Compound; Theory; Remark; Result
Σ37 (610)[001] symmetric tilt grain boundary in CsCl-type NiAl; RPBE; not checked against measurements; grain boundary energy 0.904 J/m²
Σ61 (954)[-111] symmetric tilt grain boundary in bcc Ta; RPBE; "the same calculation in r2SCAN missed its lab check; may depend on the cell's size"; grain boundary energy 0.754 J/m²
Σ17 (334)[1-10] symmetric tilt grain boundary in bcc Nb; DFT (r2SCAN); this method missed its lab check; "grain boundary energy 1.122 J/m²; excess volume per area 0.08 Å"
94° (-1 -2 1)/(-3 -2 5) asymmetric grain boundary in FeB-type TiSi; DFT (r2SCAN); not checked against measurements; grain boundary energy 1.54 J/m²
Σ59 (553)[1-10] symmetric tilt grain boundary in fcc Al; DFT (r2SCAN); this method missed its lab check; "grain boundary energy 0.596 J/m²; excess volume per area 0.36 Å"
Σ65 (11 3 0)[001] symmetric tilt grain boundary in bcc Mo; DFT (PBEsol); the same calculation in r2SCAN missed its lab check; grain boundary energy 2.099 J/m²
Σ67(972)[-111] symmetric tilt boundary in an fcc Rh bicrystal; RPBE; the same calculation in r2SCAN missed its lab check; grain boundary energy 1.401 J/m²
the (10-18)[1-210] symmetric tilt grain boundary in hcp Ru; RPBE; the same calculation in r2SCAN missed its lab check; grain boundary energy 1.571 J/m²
C11b WSi2 (115)[1-10] symmetric tilt grain boundary; RPBE; not checked against measurements; grain boundary energy 1.901 J/m²
Σ67 (337)[1-10] symmetric tilt grain boundary in rock-salt TiC; DFT (PBEsol); not checked against measurements; grain boundary energy 1.988 J/m²
the asymmetric 48.9° grain boundary (1 -4 0)/(-10 -2 7) (Σ51) in L12 Zr3Al; DFT (PBEsol); "not checked against measurements; may depend on the cell's size"; grain boundary energy 1.08 J/m²
[1-10] asymmetric tilt boundary Σ9 (771)/(-5-57) in fcc-Ir; RPBE; "the same calculation in r2SCAN missed its lab check; may depend on the cell's size"; grain boundary energy 1.314 J/m²
Σ41 (443)[1-10] symmetric tilt grain boundary in fcc Cu; DFT (PBEsol); "the same calculation in r2SCAN missed its lab check; a lower structure may exist; may depend on the cell's size"; grain boundary energy 0.651 J/m²
Σ3 (112)[1-10] symmetric tilt grain boundary in bcc Fe; RPBE; "the same calculation in r2SCAN missed its lab check; sensitive to the k-points"; grain boundary energy 0.386 J/m²
(10-12) twin boundary in WC-type WC; DFT (r2SCAN); not checked against measurements; "grain boundary energy 2.43 J/m²; excess volume per area 0.14 Å"
(31-43) twin boundary in hcp Zr; DFT (PBEsol); "the same calculation in r2SCAN missed its lab check; may depend on the cell's size; the boundary is a wide layer"; grain boundary energy 0.579 J/m²
the Σ43 (335)[1-10] symmetric tilt grain boundary in fluorite CoSi2; RPBE; "not checked against measurements; may include another fault beside the boundary; a lower structure may exist; may depend on the cell's size"; grain boundary energy 0.946 J/m²
Σ5 (430)/(100)[001] asymmetric tilt grain boundary in diamond-cubic Ge; hybrid DFT (HSE06); not checked against measurements; grain boundary energy 0.354 J/m²
the Σ3 (441)/(225)[1-10] asymmetric tilt grain boundary in rock-salt MgO; hybrid DFT (HSE06); not checked against measurements; grain boundary energy 1.732 J/m²
the Σ7 (321)[-111] symmetric tilt grain boundary in bcc W; DFT (r2SCAN); this method missed its lab check; "grain boundary energy 2.531 J/m²; excess volume per area 0.29 Å"
the Σ27 (115)[1-10] symmetric tilt grain boundary in rock-salt HfN; DFT (r2SCAN); not checked against measurements; "grain boundary energy 1.75 J/m²; excess volume per area 0.69 Å"
Au (fcc) Σ=3 asymmetric tilt boundary, GB planes (77-5)/(-1 -1 11), rotation axis [1-10]; RPBE; the same calculation in r2SCAN missed its lab check; grain boundary energy 0.230 J/m²
(-201) twin boundary in the monoclinic phase of ZrO2; DFT (PBEsol); not checked against measurements; grain boundary energy 1.403 J/m²
(130) twin boundary in the monoclinic phase of HfO2; hybrid DFT (HSE06); "not checked against measurements; a lower structure may exist"; grain boundary energy 1.383 J/m²
Σ31 (51-60) twin boundary in WC-type TaN; RPBE; "not checked against measurements; a lower structure may exist"; grain boundary energy 2.169 J/m²
Σ3 (112)[1-10] symmetric tilt grain boundary in rock-salt TiN; RPBE; not checked against measurements; grain boundary energy 2.096 J/m²
Σ5 (740)/(810)[001] asymmetric tilt grain boundary in diamond-cubic Si; DFT (PBEsol); not checked against measurements; grain boundary energy 0.345 J/m²
the (22-41)[1-100] symmetric tilt grain boundary in hcp Hf; RPBE; "the same calculation in r2SCAN missed its lab check; may depend on the cell's size"; grain boundary energy 0.681 J/m²
(334) symmetric tilt boundary about the [1-10] axis in β-phase Sn; DFT (PBEsol); "the same calculation in r2SCAN missed its lab check; a lower structure may exist; the boundary is a wide layer"; grain boundary energy 0.389 J/m²
(101)[010] symmetric tilt grain boundary in θ-CuAl2; DFT (r2SCAN); "not checked against measurements; a lower structure may exist; sensitive to the k-points"; "grain boundary energy 0.217 J/m²; excess volume per area -0.04 Å"
[1-10] asymmetric tilt boundary Σ9 (771)/(-5-57) in fcc-Ag; DFT (PBEsol); "the same calculation in r2SCAN missed its lab check; a lower structure may exist"; grain boundary energy 0.568 J/m²
Σ3 (55-1)/(117)[1-10] asymmetric tilt grain boundary in fluorite NiSi2; RPBE; not checked against measurements; grain boundary energy 0.668 J/m²